Computed values

[r²SCAN+D3(BJ)-ATM+SOC] Rh2ZnIn5 in P4_2/m, #84, neutral C_i center, 32-atom simulation cell: DOS near EF (about ±0.4 eV) = 0.277 states/eV per atom
[HSE06] RuIr3 in P4/mmm, #123, neutral Vac_Ir center (next to 12 Ir), 32-atom simulation cell: DOS near EF (about ±0.4 eV) = 0.715 states/eV per atom
[HSE06] TiW2Al5 in P4/mmm, #123: DOS near EF (about ±0.4 eV) = 0.432 states/eV per atom
[r²SCAN+SOC] Ba2CaPt7B2 in C2/m, #12, neutral Vac_B center, 36-atom simulation cell: DOS near EF (about ±0.4 eV) = 0.314 states/eV per atom